C1 (fluorite) CoSi₂(111) with Si termination and Cl coverage of 4.1 × 10¹⁴ atoms cm⁻² (randomly deposited, annealed), mean of 2 samples, cut with its top layer 0.77 Å above the next (Co) layer, 147 Å² surface cell; DFT (r2SCAN); mean Si-Cl bond length between added atoms and the substrate 2.06 Å